Q: What does r2SCAN meta-GGA give for Pu2C3-type C3Y2 (uniaxial strain ∥ [110]: -3%) (remark: doubtful: the cells may differ in a second way, such as a distortion that only some of them made, so their differences needn't come from the stated change)?
A: The shortest distance from Y to its first shell of neighbours is 2.447 Å.

Task: estimate the r2SCAN meta-GGA result for O12Rh2Y5 (C2/m, #12).
Answer: shortest distance from Y to its first shell of neighbours 2.291 Å and longest distance from Y to its first shell of neighbours 2.393 Å